DFT results

1. Ag2Au in #70, Cu incorporated on the Au sublattice (Cu_Au), 1 of 8 replaced: DFT-PBEsol substitution energy 0.4 eV
2. Al2AuCa in #63, Zn incorporated on the Al sublattice (Zn_Al), 1 of 16 replaced: DFT-HSE06 substitution energy 0.3 eV